Calculated properties

WSi₇C₈ [Pm], substitutional nitrogen impurity at the carbon site (site 2 of 8), on 1 of 16 sublattice sites | GFN1-xTB (tight binding) | density of electronic states g(E) within roughly 0.4 eV on either side of the Fermi level: 0.116 states/eV per atom
Co₅NiB₂ [C2] | HISS | density of electronic states g(E) within roughly 0.4 eV on either side of the Fermi level: 0.183 states/eV per atom | spin polarization near EF: -0.92 % | maximum local spin moment: 2.102 Bohr magnetons
Zr₅Te₄ [I4/m], substitutional bismuth impurity at the zirconium site (12-fold site), on 1 of 15 sublattice sites | SOGGA | density of electronic states g(E) within roughly 0.4 eV on either side of the Fermi level: 0.601 states/eV per atom
Sr₂Ca₂Au [C2/m], substitutional barium impurity at the strontium site, on 1 of 12 sublattice sites | HSE06 (remark: doubtful: the cells may differ in a second way, such as a distortion that only some of them made, so their differences needn't come from the stated change) | density of electronic states g(E) within roughly 0.4 eV on either side of the Fermi level: 0.836 states/eV per atom
Mn₃PtN [P4̄m2], neutral platinum-on-manganese antisite defect (site 2 of 2), 40 atoms/cell | HSE06 | density of electronic states g(E) within roughly 0.4 eV on either side of the Fermi level: 0.235 states/eV per atom | spin polarization near EF: -1.74 % | total magnetic moment per cell: 4.822 Bohr magnetons | maximum local spin moment: 3.764 Bohr magnetons
Ag₂SnBiTe₄ [P2/m], substitutional silicon impurity at the bismuth site, on 1 of 4 sublattice sites | HSE06 (remark: doubtful) | density of electronic states g(E) within roughly 0.4 eV on either side of the Fermi level: 0.228 states/eV per atom
Fe₆Co₅Pd [P3̄m1], substitutional iridium impurity at the cobalt site (site 3 of 3), on 1 of 15 sublattice sites | HISS (remark: doubtful: the cells may be in different spin or electronic states, so their differences needn't come from the stated change) | density of electronic states g(E) within roughly 0.4 eV on either side of the Fermi level: 0.176 states/eV per atom | spin polarization near EF: 22.86 % | total magnetic moment per cell: 86.94 Bohr magnetons | maximum local spin moment: 3.497 Bohr magnetons
Pt₂CuAl₅ [Cmmm] | r2SCAN | density of electronic states g(E) within roughly 0.4 eV on either side of the Fermi level: 0.309 states/eV per atom